Computed values

At the ωB97X-D3(BJ) level, gaseous As(NH2)(NHtBu)2 (name: aminobis(tert-butylamino)arsine) shows a As-N distance (center to ligand) of 1.849 Å, a smallest N-As-N angle of 94 degrees and a largest N-As-N angle of 99 degrees.